{"formula": "rutile germanium(IV) oxide", "sg": "P4₂/mnm", "case": "substitutional Zn on the Ge site (Zn_Ge), charge 0, spin 1, about Cs symmetry, nucleus: O with 2 Ge at 1.83 Å and 1 Zn at 1.98 Å, 2.81 Å from the atom with the most spin, mean of 2 alike", "xc": "r²SCAN on HSE06 geometries", "quadrupolar coupling constant χ of oxygen-17 [MHz]": 6.26, "∫(ρ↑ − ρ↓) dV over the atom's Voronoi cell [electrons]": 0.042}
{"formula": "hafnium zirconate (HfZrO₄)", "sg": "Pc", "case": "Ta–Mg defect pair (Ta_Hf–Mg_Hf), polar orthorhombic phase, Hf and Zr in alternate (001) planes, charge -2, spin 1/2, about C1 symmetry, nucleus: O with 1 Ta at 2.01 Å and 2 Zr at 2.07 to 2.15 Å, 2.01 Å from the atom with the most spin", "xc": "HSE06 hybrid DFT", "remark": "the sign means little, as η is near 1", "quadrupolar coupling constant χ of oxygen-17 [MHz]": 1.13, "electric field gradient asymmetry parameter": 0.91}
{"formula": "corundum (aluminum(III) oxide)", "case": "substitutional Rh on the Al site (Rh_Al), charge -1, spin 1/2, about C1 symmetry, nucleus: O with 4 Al at 1.81 to 2.01 Å, 4.27 Å from the atom with the most spin", "xc": "r²SCAN on HSE06 geometries", "remark": "the sign means little, as η is near 1", "quadrupolar coupling constant χ of oxygen-17 [MHz]": 2.07}
{"formula": "monoclinic HfO2", "sg": "P21/c", "case": "Sc on Hf's site next to W on Hf's site, charge +2, spin 1/2, about C1 symmetry, nucleus: O with 3 Hf at 2.04 to 2.18 Å, 2.74 Å from the atom with the most spin", "xc": "PBEsol on HSE06 geometries", "remark": "the sign means little, as η is near 1", "quadrupolar coupling constant χ of oxygen-17 [MHz]": -1.37}
{"formula": "aluminium nitride (AlN)", "case": "O–O defect pair (O_N–O_N), charge -1, spin 1/2, about C1 symmetry, nucleus: O with 3 Al at 1.79 to 1.85 Å, part of the defect, 3.8 Å from the atom with the most spin", "xc": "HSE06 hybrid DFT", "remark": "this charge is never the stable one", "quadrupolar coupling constant χ of oxygen-17 [MHz]": 3.03, "electric field gradient asymmetry parameter": 0.21, "∫(ρ↑ − ρ↓) dV over the atom's Voronoi cell [electrons]": 0.002, "atomic s spin population ρ_s (PAW sphere) [electrons]": 0.001}
{"formula": "rutile TiO2", "sg": "P42/mnm", "case": "Al on Ti's site next to Ga on Ti's site, charge -1, spin 1/2, about C1 symmetry, nucleus: O with 2 Ti at 1.89 to 1.99 Å and 1 Al at 1.94 Å, 2.69 Å from the atom with the most spin, mean of 2 alike", "xc": "r²SCAN on HSE06 geometries", "remark": "this charge is never the stable one; the sign means little, as η is near 1", "quadrupolar coupling constant χ of oxygen-17 [MHz]": -1.64}
{"formula": "cubic yttrium sesquioxide", "sg": "Ia3̄", "case": "substitutional Al on the Y site (Al_Y), charge +1, spin 1/2, on the Y site with 6 O at a mean 2.28 Å, about C1 symmetry, nucleus: O with 3 Y at 2.23 to 2.34 Å, with the most spin", "xc": "r²SCAN on HSE06 geometries", "quadrupolar coupling constant χ of oxygen-17 [MHz]": -12.4, "∫(ρ↑ − ρ↓) dV over the atom's Voronoi cell [electrons]": 0.704}
{"formula": "tetragonal hafnium(IV) silicate (HfSiO₄)", "sg": "I4₁/amd", "case": "vacancy–F defect pair (V_O–F_O), charge -2, spin 1/2, about Cs symmetry, nucleus: O with 1 Si at 1.62 Å and 2 Hf at 2.11 to 2.25 Å, 3.91 Å from the atom with the most spin, mean of 2 alike", "xc": "PBEsol on HSE06 geometries", "remark": "the sign means little, as η is near 1", "quadrupolar coupling constant χ of oxygen-17 [MHz]": 2.35}
{"formula": "monoclinic zirconium(IV) oxide", "sg": "P2₁/c", "case": "Ti–Si defect pair (Ti_Zr–Si_Zr), charge +1, spin 1/2, about C1 symmetry, nucleus: O with 3 Zr at 2.03 to 2.21 Å, 2.79 Å from the atom with the most spin", "xc": "r²SCAN on HSE06 geometries", "remark": "a lower, rearranged state exists", "quadrupolar coupling constant χ of oxygen-17 [MHz]": -0.46, "∫(ρ↑ − ρ↓) dV over the atom's Voronoi cell [electrons]": 0.030}
{"formula": "α-quartz silicon(IV) oxide", "case": "substitutional Os on the Si site (Os_Si), charge -1, spin 3/2, about C2 symmetry, nucleus: O with 2 Si at 1.61 to 1.63 Å, 3.47 Å from the atom with the most spin, mean of 2 alike", "xc": "r²SCAN on HSE06 geometries", "quadrupolar coupling constant χ of oxygen-17 [MHz]": -5.56, "∫(ρ↑ − ρ↓) dV over the atom's Voronoi cell [electrons]": 0.001}
{"formula": "magnesium monoxide (MgO)", "case": "Ti–Sc defect pair (Ti_Mg–Sc_Mg), charge +1, spin 1, about C2v symmetry, nucleus: O with 5 Mg at 2.08 to 2.12 Å and 1 Ti at 2.16 Å, 2.16 Å from the atom with the most spin, mean of 2 alike", "xc": "DD-PBE0 on HSE06 geometries", "remark": "the sign means little, as η is near 1", "quadrupolar coupling constant χ of oxygen-17 [MHz]": 0.31}
{"formula": "hexagonal lanthanum sesquioxide", "sg": "P3̄m1", "case": "substitutional Ge on the La site (Ge_La), charge -2, spin 1/2, about C1 symmetry, nucleus: O with 1 Ge at 1.94 Å and 3 La at 2.37 to 2.55 Å, 1.94 Å from the atom with the most spin", "xc": "r²SCAN on HSE06 geometries", "remark": "this charge is never the stable one", "quadrupolar coupling constant χ of oxygen-17 [MHz]": -2.70, "∫(ρ↑ − ρ↓) dV over the atom's Voronoi cell [electrons]": 0.073}